* W2Mo2SSe7 (space group #6), +3% biaxial strain in the (001) plane: r2SCAN+D3(BJ) lattice constant a 5.856 Å, lattice constant b 3.382 Å, lattice constant c 12.82 Å, density 7.486 g/cm³, mean distance to the nearest neighbour 2.518 Å, shortest distance from S to its first shell of neighbours 2.429 Å
* Fe2CoPd (space group #47), -0.5% biaxial strain in the (010) plane: DFT-PBEsol lattice constant a 2.700 Å, lattice constant b 5.708 Å, lattice constant c 9.450 Å, density 9.477 g/cm³, mean distance to the nearest neighbour 2.444 Å, shortest distance from Co to its first shell of neighbours 2.447 Å
* Mo2SeTe3 (space group #187), -1% biaxial strain in the (0001) plane: rev-vdW-DF2 lattice constant a 3.440 Å, lattice constant c 27.74 Å, density 7.634 g/cm³, mean distance to the nearest neighbour 2.666 Å, shortest distance from Mo to its first shell of neighbours 2.562 Å, longest distance from Mo to its first shell of neighbours 2.723 Å
* CrNbC2 (space group #166): DFT-PBE lattice constant a 3.102 Å, lattice constant c 14.46 Å, density 6.982 g/cm³, mean distance to the nearest neighbour 2.135 Å
* MoTe4Br, ultrathin sheet: DFT-PBEsol lattice constant a 6.768 Å, lattice constant b 15.71 Å, mean distance to the nearest neighbour 2.749 Å, height between the outermost atoms 4.544 Å, shortest distance from Te to its first shell of neighbours 2.694 Å, longest distance from Te to its first shell of neighbours 2.934 Å
* SbTaP2I2 (space group #187), at 1 GPa: PBE+D3(BJ) lattice constant a 3.801 Å, lattice constant c 12.38 Å, density 6.630 g/cm³, mean distance to the nearest neighbour 2.767 Å, shortest distance from Ta to its first shell of neighbours 2.481 Å, longest distance from Ta to its first shell of neighbours 2.481 Å
* La2PbHfO6 (space group #148), at 4 GPa: DFT-PBE lattice constant a 6.151 Å, lattice constant c 14.53 Å, density 7.951 g/cm³, mean distance to the nearest neighbour 2.176 Å, shortest distance from Pb to its first shell of neighbours 2.513 Å, longest distance from Pb to its first shell of neighbours 2.513 Å
* praseodymium nitride (space group #225): DFT-PBEsol lattice constant a 4.975 Å, density 8.355 g/cm³, mean distance to the nearest neighbour 2.488 Å, shortest distance from Pr to its first shell of neighbours 2.488 Å, longest distance from Pr to its first shell of neighbours 2.488 Å; vs lab value: a = 5.155 Å (NaCl type), density 7.467 g/cm³ (NaCl type)